Simulation summary

[r²SCAN] ordered Mg0.25Zn0.75 (Pmmn): average QTAIM atomic volume of Mg = 6.5 Å³, average QTAIM atomic volume of Zn = 19.3 Å³
[r2SCAN shifted to the HSE06 gap + spin-orbit coupling] F2K2O5Pa2 (I4/mmm): refractive index perpendicular to the c axis at 589 nm = 1.79, real part of the refractive index for E ∥ c at 589 nm = 1.71
[r²SCAN] SrGaSn3 intermetallic (C2/m): stiffness coefficient c11 = 70.6 GPa, stiffness coefficient c12 = 26.7 GPa, stiffness coefficient c13 = 12.2 GPa, stiffness coefficient c22 = 70.6 GPa, stiffness coefficient c23 = 34.5 GPa, stiffness coefficient c33 = 75.1 GPa
[r²SCAN] Ca3Zn3Te2O12 (Ia-3d): mean net atomic charge of Ca from Bader analysis = 1.63 e, mean net atomic charge of Zn from Bader analysis = 1.33 e, mean net atomic charge of Te from Bader analysis = 3.44 e, mean net atomic charge of O from Bader analysis = -1.31 e